Crystal & Symmetry & expt. & Functional & Intrinsic resistivity at 300 K [μΩ cm] \\
\hline
Zr$_2$InC MAX phase & - & - & r2SCAN meta-GGA & 15.6 \\
YbGaSn & P6$_3$/mmc & - & r2SCAN meta-GGA & 33.9 \\
TiVW4 & P4/mmm & - & r2SCAN meta-GGA & 9.5 \\
BaInSn & P$\bar{6}$m2 & - & r2SCAN meta-GGA & 106.7 \\
LiYSb2 & P4/nmm & - & DFT (PBEsol) & 25.3 \\
ThRh$_3$B & Pm$\bar{3}$m & - & r2SCAN meta-GGA & 11.9 \\
ZrSi$_2$ & Cmcm & resistivity = 35 μΩ cm & DFT (PBEsol) & 15.9 \\
CaMgPd$_2$ & P4/mmm & - & DFT (PBEsol) & 6.4 \\
Na$_2$PdF & R$\bar{3}$m & - & DFT (PBEsol) & 13.1 \\
Ti2Ga3 & P4/m & - & r2SCAN meta-GGA & 26.7 \\
BaPtN & P4$_2$/mmc & - & r2SCAN meta-GGA & 6.2 \\
LiOs$_2$Be$_7$Si$_2$ & R3m & - & r2SCAN meta-GGA & 23.8 \\